First-principles data

Q: What does r²SCAN + harmonic transition-state theory give for S_{i} diffusion in hexagonal TaSi2 in P6_222, No. 180 (S on the Si site with that atom kicked out in the ground state, along the fastest diffusion direction, [001], H2S and H2 at 1 bar each, assuming a dilute solution and no compound formation) (remark: not checked against measurements; one saddle of the network is mostly a move of host atoms, with an assumed prefactor; reaching this path from the most stable site may cost more)?
A: The log₁₀ of the permeability Φ (atoms m⁻¹ s⁻¹) at 100 °C is -63.9, the log₁₀ of the permeability Φ (atoms m⁻¹ s⁻¹) at 400 °C is -26.8 and the log₁₀ of the permeability Φ (atoms m⁻¹ s⁻¹) at 800 °C is -9.5.